We ran PET-OMat-S (machine-learned potential) on ZnAgAu2 (P4/mmm) and found that its shear modulus (Hill average) is 22.80 GPa, its Young's modulus (Hill average) is 64.01 GPa, its elastic constant C11 is 130.1 GPa, its elastic constant C12 is 101.3 GPa, its elastic constant C13 is 103.3 GPa and its elastic constant C33 is 121.7 GPa.
When a neutral vacancy on the S sublattice (V(S)) (site 5 of 5) in W3TaS5Se3 (Cm) (24 atoms/cell) is calculated with HSE06+D3(BJ), the density of states within about 0.4 eV of the Fermi level is 0.230 states/eV per atom.
When the (100) surface of TaRhNiZn (I-4m2) (5.8 Å film) is calculated with WC, the work function is 4.16 eV.
We ran r²SCAN on Au substituting for Ni (site 2 of 2) in Ni3GeS2Se2 (C2) (1 in 12) and found that its substitution energy is 1.00 eV.
We ran r²SCAN on a Lu dopant on a Sc site (Lu(Sc)) in In4Pd2Sc3 (P3) (1/9 substitution) and found that its substitution energy is -0.06 eV.
When CuUGe (11-20) (P-6m2) (10.2 Å thick) is calculated with optPBE-vdW, the density of states within about 0.2 eV of the Fermi level is 2.074 states/eV per atom, the spin polarisation near the Fermi level is 68.98 % and the largest spin moment on one atom is 2.429 μB.
When a neutral vacancy on the Ca sublattice (V(Ca)) (5-fold site) in NbCa3N3 (Cmcm) (28-atom simulation cell, with respect to the elemental phases) is calculated with r2SCAN+D3(BJ), the formation energy is 4.10 eV.
When In4Bi3LaO12 (Pm) is calculated with PBEsol, the energy of mixing from LaInO3 and BiInO3 in the Pnma structure is 1.579 meV/atom.
When PdPt14W (P4/mmm) is calculated with rev-vdW-DF2, the density of states within about 0.4 eV of the Fermi level is 1.205 states/eV per atom.
We ran HSE06 on CrMo2 (P-3m1) and found that its density of states within about 0.2 eV of the Fermi level is 0.461 states/eV per atom and its mean Fermi velocity is 8.242 10⁵ m/s.
When ordered Ba0.25Ca0.75MgPH (I4mm) is calculated with AM05, the calculated band gap is 1.06 eV.
We ran PBEsol on SnK2Br4 (C2/m) (remark: without LO-TO splitting) and found that its highest zone-center phonon is 136 cm⁻¹.